compound  system  theory  remark  isotropic part of the ²⁹Si hyperfine tensor [MHz]  ²⁹Si anisotropic hyperfine parameter b (with A∥ = a + 2b) [MHz]
Si  indium on a lattice site (In_Si), charge 0, spin 1/2, about Cs symmetry, nucleus: Si with 4 Si at 2.35 to 2.36 Å, 3.71 Å from the atom with the most spin, mean of 2 alike  DD-PBE0 on HSE06 geometries  the cell is far too small for this state; the isotropic part lacks core polarization  -4.58  -3.74